First-principles data

Q: What does PET-OMat-S (machine-learned potential) give for the Ba-Au-Zn-Ga compound BaAuZn$_{2}$Ga (space group I4mm)?
A: The shear modulus (Hill average) is 13.93 GPa, the Young's modulus (Hill average) is 38.09 GPa, the elastic constant C11 is 76.79 GPa, the elastic constant C12 is 23.23 GPa, the elastic constant C13 is 43.21 GPa and the elastic constant C33 is 56.92 GPa.

Task: estimate the r2SCAN+D3(BJ) result for C$_{2}$H$_{8}$ClN (space group C2/m).
Answer: formation energy -0.4 eV/atom

Task: estimate the HSE06 result for the Ti-Cu compound Ti$_{2}$Cu$_{3}$ (space group I4/mmm) (biaxially strained by +0.5% in the (001) plane).
Answer: density of states within about 0.2 eV of the Fermi level 0.408 states/eV per atom and spin polarisation near the Fermi level -9.30 %

Task: estimate the PET-MAD-S 1.6 (machine-learned potential) result for MgAgZn2Te4 (space group Ama2).
Answer: bulk modulus 42 GPa